Simulation summary

compound & space group & method & remark & total magnetic moment per atom [μ_B/atom] \\
\hline
Rb3Co3F14 & C2/m, monoclinic & r2SCAN+U & the magnetic order is undecided & 0.1 \\
(PH3)(HF)2 & P1, triclinic & r2SCAN+D4 & - & 0.0 \\
ZnSnP2 & Pmc21, orthorhombic & hybrid DFT (HSE06) & - & 0.0 \\
Fe5CoSn2 & Amm2, orthorhombic & DFT (PBE) & - & 1.6 \\
Cs3LuBr6 & P21/c & DFT (PBE) & - & 0.0 \\
Y4Zr3O12 & R3 & DFT (r2SCAN) & - & 0.0 \\
LiAgCuF4 & I-4, tetragonal & DFT (r2SCAN) & - & 0.0 \\
Sc2TiSi & I-4, tetragonal & DFT (r2SCAN) & - & 0.0 \\
LuIrGe & Pnma, orthorhombic & DFT (PBE) & - & 0.0 \\
Mn2MoGa & Fm-3m, cubic & DFT (PBEsol) & - & 0.2 \\
NaNb(BO3)2 & R-3, rhombohedral & DFT (r2SCAN) & - & 0.0 \\
Gd(TeO3)F & P21/m, monoclinic & DFT (r2SCAN) & the magnetic order is undecided & 1.2 \\
AcCoO3 & Pm-3m & DFT (r2SCAN) & - & 0.4 \\
LiTlO2 & P-4m2, tetragonal & DFT (r2SCAN) & - & 0.0 \\
Cs2As3 & Fmmm & DFT (PBE) & - & 0.0 \\
BaCo2O4 & I-4, tetragonal & r2SCAN+U & - & 0.3 \\